First-principles data

We ran hybrid DFT (HSE06) on BaRh2Ga3 in P6/mmm and found that its D(E) averaged from about 0.2 eV below to about 0.2 eV above EF is 0.499 states/eV per atom.

When AuAgCs2Te2 in P-6m2, No. 187 (uniaxially strained by +0.5% along [0001]) is calculated with DFT-PBEsol, the strain energy per atom is 0.087 meV atom⁻¹ and the σ (uniaxial, tension positive) is 0.155 GPa.

We ran DFT (LDA) on ordered Mo0.5W0.5Co3 in Cmmm, No. 65 and found that its total magnetic moment per atom is 0.26 μ_B/atom.

When FeMgO2 in I41/amd, No. 141 is calculated with DFT (r2SCAN) (remark: doubtful: the run may have ended in a false, metastable or unconverged electronic or spin state), the D(E) averaged from about 0.2 eV below to about 0.2 eV above EF is 0.338 states/eV per atom and the spin polarisation in the vicinity of the Fermi level is -100 %.

When CSi9 in I-4, No. 82 is calculated with GFN1-xTB (tight binding), the incompressibility is 104 GPa.

We ran PBEsol+DMFT on RuYO3 in Pnma, No. 62 (under biaxial strain of +2.4% in the (010) plane) and found that its largest long-lived d-shell local moment in the paramagnetic state is 0.798 Bohr magnetons, its maximum short-time (τ = 0) d-shell moment is 1.421 Bohr magnetons and its mass enhancement m*/m is 3.086.

We ran hybrid DFT (HSE06) on CdZrNi2 in P4/mmm and found that its volume is 15.9 Å³/atom.

We ran DD-RSH-CAM on Ag3SO4F in P-43m (-3% uniaxial strain along [110], other dimensions held) and found that its calculated Eg (direct) is 6.002 eV.

We ran SCAN0 on ordered In0.5Al0.5Sb0.25As0.75 in P-4m2, No. 115 (uniaxially strained by +0.75% along [001]) and found that its calculated Eg (direct) is 1.858 eV.

When Sn2CuNi in P-3m1, No. 164 is calculated with r²SCAN+rVV10, the D(E) averaged from about 0.4 eV below to about 0.4 eV above EF is 0.404 states/eV per atom.

We ran DFT-PBEsol on CdCaSrAsSb in Cmc21, No. 36 and found that its enthalpy of formation is -0.92 eV per atom.

We ran LDA (VWN) on SnAu7 in Fm-3m, No. 225 (same cell size and shape as Pt7Sn) and found that its calculated electronic band gap is 0.00 eV.